Calculated properties

Calculations on Sn3TeSe3 (P21/m, no. 11) with r²SCAN+rVV10 yield an elastic constant C11 of 35.9 GPa, an elastic constant C12 of 26.8 GPa, an elastic constant C13 of 18.3 GPa, an elastic constant C22 of 68.3 GPa, an elastic constant C23 of 24.0 GPa and an elastic constant C33 of 70.5 GPa.